When Ag5CuSn2 (#25) is calculated with MACE-MPA-0 (machine-learned potential), the frequency of the lowest Γ-point optical mode (negative values denote imaginary frequencies) is 46.32 cm-1.

When ordered Hf0.5Zr0.5O2 (#115) (-1.5% biaxial strain in the (001) plane) is calculated with r²SCAN, the frequency of the lowest Γ-point optical mode (negative values denote imaginary frequencies) is 109.1 cm-1.

When PtSi (#198) is calculated with SevenNet-0 (machine-learned potential), the frequency of the lowest Γ-point optical mode (negative values denote imaginary frequencies) is 15.36 cm-1.

We ran PBE+D3(BJ)-ATM on rutile TiO2 (#136) (-2.4% uniaxial strain along [001]) and found that its frequency of the lowest Γ-point optical mode (negative values denote imaginary frequencies) is 87.18 cm-1, its average high-frequency dielectric constant is 7.682 and its directionally averaged long-wavelength refractive index is 2.772. Experimentally, unstrained TiO2 (rutile, P42/mnm) has an electronic permittivity of 7.33 (low temperature) and a refractive index of 2.7 (in air).

When hexagonal Li3P (#194) (+1% biaxial strain in the (0001) plane) is calculated with revPBE+D3(BJ), the frequency of the lowest Γ-point optical mode (negative values denote imaginary frequencies) is 135.4 cm-1.

When ordered Ge0.25Si0.75 (#115) (-1% biaxial strain in the (100) plane) is calculated with GGA-PBE, the frequency of the lowest Γ-point optical mode (negative values denote imaginary frequencies) is 118.6 cm-1.

When CoIrSi4 (P4/mmm) is calculated with MACE-MPA-0 (machine-learned potential), the frequency of the lowest Γ-point optical mode (negative values denote imaginary frequencies) is 124.8 cm-1.

We ran vdW-DF-cx on BN (#194) (-1% biaxial strain in the (0001) plane) and found that its frequency of the lowest Γ-point optical mode (negative values denote imaginary frequencies) is 38.95 cm-1.